First-principles data

| crystal | case | functional | remark | result |
|---|---|---|---|---|
| a 4-layer stack of MoSe2 in AbA BcB CaC AbA stacking | sites lettered from the bottom, anions in capitals, doped by two symmetric gates, carriers at 300 K, atoms held fixed | LDA | not checked against measurements; rough if the carriers fill a light pocket | Fermi level minus the valence band maximum with 3×10¹³ holes per cm² -64 meV; Fermi level minus the valence band maximum with 1×10¹³ holes per cm² -11 meV; Fermi level minus the valence band maximum with 0.3×10¹³ holes per cm² 30 meV; Fermi level minus the conduction band minimum with 0.3×10¹³ electrons per cm² -67 meV; Fermi level minus the conduction band minimum with 1×10¹³ electrons per cm² -34 meV; Fermi level minus the conduction band minimum with 3×10¹³ electrons per cm² 2 meV |
| α-In<sub>2</sub>Se<sub>3</sub>-type In<sub>2</sub>S<sub>3</sub> bilayer with AcBbA BcCaB stacking and the fourfold-coordinated cations of both layers next to the interface | stacking written from the bottom layer up, anion sites capitalized, field-effect doping with two symmetric gates, 300 K electronic temperature, no relaxation upon doping | LDA | not checked against measurements; rough if the carriers fill a light pocket | Fermi level minus the valence band maximum with 3×10¹³ holes per cm² 39 meV; Fermi level minus the valence band maximum with 1×10¹³ holes per cm² 68 meV; Fermi level minus the valence band maximum with 0.3×10¹³ holes per cm² 99 meV; Fermi level minus the conduction band minimum with 0.3×10¹³ electrons per cm² 34 meV; Fermi level minus the conduction band minimum with 1×10¹³ electrons per cm² 104 meV; Fermi level minus the conduction band minimum with 3×10¹³ electrons per cm² 310 meV |
| a parallel bilayer of BN in Ab Bc stacking | sites lettered from the bottom, anions in capitals, doped by two symmetric gates, carriers at 300 K, atoms held fixed | rev-vdW-DF2 with spin-orbit coupling | not checked against measurements; rough if the carriers fill a light pocket | Fermi level minus the valence band maximum with 3×10¹³ holes per cm² 2 meV; Fermi level minus the valence band maximum with 1×10¹³ holes per cm² 28 meV; Fermi level minus the valence band maximum with 0.3×10¹³ holes per cm² 56 meV |
| AbA-CaC-AbA polytype of 3-layer WSe<sub>2</sub> | stacking written from the bottom layer up, anion sites capitalized, field-effect doping with two symmetric gates, 300 K electronic temperature, no relaxation upon doping | LDA | not checked against measurements; rough if the carriers fill a light pocket | Fermi level minus the valence band maximum with 3×10¹³ holes per cm² -71 meV; Fermi level minus the valence band maximum with 1×10¹³ holes per cm² -12 meV; Fermi level minus the valence band maximum with 0.3×10¹³ holes per cm² 29 meV; Fermi level minus the conduction band minimum with 0.3×10¹³ electrons per cm² -63 meV; Fermi level minus the conduction band minimum with 1×10¹³ electrons per cm² -29 meV; Fermi level minus the conduction band minimum with 3×10¹³ electrons per cm² 7 meV |
| van der Waals bilayer of MoSSe in AbA BcB registry with the S sides of its two S-Mo-Se layers facing each other | stacking written from the bottom layer up, anion sites capitalized, field-effect doping with two symmetric gates, 300 K electronic temperature, no relaxation upon doping | rev-vdW-DF2 | not checked against measurements; rough if the carriers fill a light pocket | Fermi level minus the valence band maximum with 3×10¹³ holes per cm² -81 meV; Fermi level minus the valence band maximum with 1×10¹³ holes per cm² -15 meV; Fermi level minus the valence band maximum with 0.3×10¹³ holes per cm² 26 meV; Fermi level minus the conduction band minimum with 0.3×10¹³ electrons per cm² -79 meV; Fermi level minus the conduction band minimum with 1×10¹³ electrons per cm² -45 meV; Fermi level minus the conduction band minimum with 3×10¹³ electrons per cm² -12 meV |
| an antiparallel bilayer of WS2 on MoS2 in AbA CbC stacking | sites lettered from the bottom, anions in capitals, strained to a common lattice, doped by two symmetric gates, carriers at 300 K, atoms held fixed | LDA | not checked against measurements; rough if the carriers fill a light pocket | Fermi level minus the valence band maximum with 3×10¹³ holes per cm² -59 meV; Fermi level minus the valence band maximum with 1×10¹³ holes per cm² -4 meV; Fermi level minus the valence band maximum with 0.3×10¹³ holes per cm² 35 meV; Fermi level minus the conduction band minimum with 0.3×10¹³ electrons per cm² -71 meV; Fermi level minus the conduction band minimum with 1×10¹³ electrons per cm² -47 meV; Fermi level minus the conduction band minimum with 3×10¹³ electrons per cm² -14 meV |
| 3-layer stack of H-MoTe2 in AbA BcB AbA stacking | stacking written from the bottom layer up, anion sites capitalized, field-effect doping with two symmetric gates, 300 K electronic temperature, no relaxation upon doping | rev-vdW-DF2 | not checked against measurements; rough if the carriers fill a light pocket | Fermi level minus the valence band maximum with 3×10¹³ holes per cm² -11 meV; Fermi level minus the valence band maximum with 1×10¹³ holes per cm² 21 meV; Fermi level minus the valence band maximum with 0.3×10¹³ holes per cm² 55 meV; Fermi level minus the conduction band minimum with 0.3×10¹³ electrons per cm² -75 meV; Fermi level minus the conduction band minimum with 1×10¹³ electrons per cm² -43 meV; Fermi level minus the conduction band minimum with 3×10¹³ electrons per cm² -9 meV |
| 4-layer stack of InSe in AbbA BccB AbbA BccB stacking | stacking written from the bottom layer up, anion sites capitalized, field-effect doping with two symmetric gates, 300 K electronic temperature, no relaxation upon doping | rev-vdW-DF2 | not checked against measurements; rough if the carriers fill a light pocket | Fermi level minus the valence band maximum with 3×10¹³ holes per cm² 7 meV; Fermi level minus the valence band maximum with 1×10¹³ holes per cm² 45 meV; Fermi level minus the valence band maximum with 0.3×10¹³ holes per cm² 78 meV; Fermi level minus the conduction band minimum with 0.3×10¹³ electrons per cm² 71 meV; Fermi level minus the conduction band minimum with 1×10¹³ electrons per cm² 152 meV; Fermi level minus the conduction band minimum with 3×10¹³ electrons per cm² 404 meV |
| a parallel bilayer of MoSe2 on WSe2 in AbA CaC stacking | sites lettered from the bottom, anions in capitals, strained to a common lattice, doped by two symmetric gates, carriers at 300 K, atoms held fixed | r2SCAN+rVV10 | not checked against measurements; rough if the carriers fill a light pocket | Fermi level minus the valence band maximum with 3×10¹³ holes per cm² -49 meV; Fermi level minus the valence band maximum with 1×10¹³ holes per cm² 2 meV; Fermi level minus the valence band maximum with 0.3×10¹³ holes per cm² 40 meV; Fermi level minus the conduction band minimum with 0.3×10¹³ electrons per cm² -34 meV; Fermi level minus the conduction band minimum with 1×10¹³ electrons per cm² 1 meV; Fermi level minus the conduction band minimum with 3×10¹³ electrons per cm² 24 meV |
| parallel-stacked bilayer WSi<sub>2</sub>N<sub>4</sub> (AbBcBbA BcCaCcB) | stacking written from the bottom layer up, anion sites capitalized, field-effect doping with two symmetric gates, 300 K electronic temperature, no relaxation upon doping | LDA | not checked against measurements; rough if the carriers fill a light pocket | Fermi level minus the valence band maximum with 3×10¹³ holes per cm² -62 meV; Fermi level minus the valence band maximum with 1×10¹³ holes per cm² -9 meV; Fermi level minus the valence band maximum with 0.3×10¹³ holes per cm² 30 meV; Fermi level minus the conduction band minimum with 0.3×10¹³ electrons per cm² -27 meV; Fermi level minus the conduction band minimum with 1×10¹³ electrons per cm² 2 meV; Fermi level minus the conduction band minimum with 3×10¹³ electrons per cm² 25 meV |